Computed values

Compound, Symmetry, Method, Result
LaFe10Si2, Immm, r²SCAN, average Bader charge of La 1.35 e; average Bader charge of Fe -0.01 e; average Bader charge of Si -0.60 e
RbNp2Cl11, No. 72, r2SCAN+U, average Bader charge of Rb 0.91 e; average Bader charge of Np 2.41 e; average Bader charge of Cl -0.52 e
V6SnSi, No. 200, r²SCAN, average Bader charge of V 0.44 e; average Bader charge of Sn -1.30 e; average Bader charge of Si -1.37 e
Hg2CdO2(SO4), P-1, r²SCAN, average Bader charge of Hg 1.05 e; average Bader charge of Cd 1.43 e; average Bader charge of S 4.06 e; average Bader charge of O -1.27 e